Q: What does r²SCAN+rVV10 give for ordered Ta0.5Nb0.5O2Cl in P2_1/m, #11 (remark: or more)?
A: The electron mass in the heaviest direction is 50 mₑ.

Task: estimate the r2SCAN result for AgLa4LiO8 in Cmmm, #65 (remark: or more).
Answer: electron mass in the heaviest direction 50 mₑ

Task: estimate the r²SCAN+rVV10 result for CrNaTe2 in P-3m1, #164 (remark: or more).
Answer: electron mass in the heaviest direction 50 mₑ and hole mass in the heaviest direction 50 mₑ

Task: estimate the a calculation of effective masses (r²SCAN on HSE06's structure, without spin-orbit coupling) result for PaBiBa2O6 in P2_1/c, #14 (remark: or more).
Answer: electron mass in the heaviest direction 50 mₑ

Task: estimate the a calculation of effective masses (r²SCAN on HSE06's structure, without spin-orbit coupling) result for SnLaKSe3 in Pnma, #62 (remark: or more).
Answer: electron mass in the heaviest direction 50 mₑ

Task: estimate the r²SCAN+rVV10 result for ScMgAgI6 in R3, #146 (remark: or more).
Answer: electron mass in the heaviest direction 50 mₑ

Task: estimate the r2SCAN result for FeTl3I2F4 in P4/mmm, #123 (remark: or more).
Answer: electron mass in the heaviest direction 50 mₑ and hole mass in the heaviest direction 50 mₑ

Task: estimate the r²SCAN+rVV10 result for BaIn2Br4 in Pmmn (remark: or more).
Answer: electron mass in the heaviest direction 50 mₑ

Task: estimate the a calculation of effective masses (r²SCAN on HSE06's structure, without spin-orbit coupling) result for Ruddlesden–Popper Nb2SrLi2O7 in I4/mmm, #139 (remark: or more).
Answer: electron mass in the heaviest direction 50 mₑ

Q: What does r2SCAN give for GaBO2Te in C2, #5 (remark: or more)?
A: The electron mass in the heaviest direction is 50 mₑ.

Q: What does r2SCAN give for Sr3Sc2O5I2 in Cmcm (remark: or more)?
A: The electron mass in the heaviest direction is 50 mₑ and the hole mass in the heaviest direction is 50 mₑ.

Q: What does r²SCAN+D4 give for WO3 in Cmcm, #63 (remark: or more)?
A: The electron mass in the heaviest direction is 50 mₑ and the hole mass in the heaviest direction is 50 mₑ.
Experimentally, WO3 (P21/c) has an electron mass of 0.9 m_e (298 K, approximate value).